First-principles data

Y3InGaN5 (R3m) | PBE | electron effective mass m* 0.43 m_0
VNbS4 (Cmmm) | PBE | net magnetization 0.16 μB per atom
NbWSe4, 2D sheet | vdW-DF | DOS within ~0.2 eV of EF 0.558 states/eV per atom
VSi (Fm-3m) | LDA | mean atomic volume 13.8 A^3/atom
SrTiO3 (P4mm) | r2SCAN | formation enthalpy -3.46 eV/atom [measured: SrTiO3 (Pm-3m): formation enthalpy = -1672.4 kJ/mol, or -3.4666 eV/atom (298 K)]
BaSnHf2O6 (P4/mmm) | SevenNet-0 (machine-learned potential) (remark: without LO-TO splitting) | top zone-centre optical mode 739 cm^-1
HfNbNi2 (P4/mmm) | PBEsol | lowest zone-centre optic mode frequency (negative when imaginary) 95.99 cm^-1
Ir2Co5Ni (C2/m), +1.6% uniaxial strain along [100] | PBEsol | unit-cell parameter a 8.842 angstrom | lattice parameter b 5.097 angstrom | lattice parameter c 4.358 angstrom | mass per unit volume 13.23 g/cm³ | average nearest-neighbor distance 2.520 angstrom | shortest Ir–X distance (X in the first shell) 2.523 angstrom